crystal & case & theory & remark & result \\
\hline
c-silicon & substitutional gold dopant, charge state -1 & DFT (r2SCAN) & such values missed their lab check; the ground state's spin is unsure; one k-point can split like atoms by about 0.3 eV; the frozen core may make Si's shifts 10 to 20% too large & Si 2p EB(defective) − EB(pristine), initial state only, single atom, 3rd highest value of 3 kinds of site at 2.4 Å from the defect centre -0.66 eV; initial-state Si 2p core-level binding-energy shift relative to the perfect crystal, averaged over 2 atoms 2.4 Å from the defect center (2nd highest value among 3 site types at that distance) -0.50 eV; initial-state ΔEB(Si 2p), defective minus perfect crystal, for a single atom 2.4 Å from the defect centre (highest signed value of 3 site types there) -0.24 eV; ΔEB(Si 2p) relative to the perfect crystal (initial state, mean of 2 atoms 3.7 Å from the defect centre) -0.24 eV; initial-state Si 2p core-level binding energy shift relative to the pristine crystal, averaged over 4 atoms at 3.8 Å from the defect center (lower value of 2 inequivalent site types at that distance) -0.34 eV; average initial-state Si 2p core-level shift (CLS, binding-energy scale) from pristine bulk for 2 atoms in the shell 3.8 Å from the defect center, higher in value of the shell's 2 environments -0.23 eV \\
β-silicon nitride & complex formed by a silicon-on-nitrogen antisite and the nitrogen vacancy, charge state -2, at the N site coordinated by 3 Si at 1.73–1.74 Å & DFT (r2SCAN) & such values missed their lab check; the frozen core may make Si's shifts 10 to 20% too large & initial-state Si 2p core-level shift ΔEB with respect to the perfect crystal for the atom at 0.7 Å from the defect centre -4.73 eV; initial-state Si 2p core-level shift ΔEB with respect to the perfect crystal for the atom at 1.5 Å from the defect centre -2.45 eV; initial-state Si 2p core-level shift ΔEB with respect to the perfect crystal for the atom at 2.2 Å from the defect centre -1.98 eV; initial-state Si 2p core-level shift ΔEB with respect to the perfect crystal for the atom at 2.3 Å from the defect centre -2.26 eV; initial-state Si 2p core-level shift ΔEB with respect to the perfect crystal for the atom at 2.7 Å from the defect centre -1.64 eV; initial-state Si 2p core-level shift ΔEB with respect to the perfect crystal for the atom at 3.0 Å from the defect centre -1.33 eV \\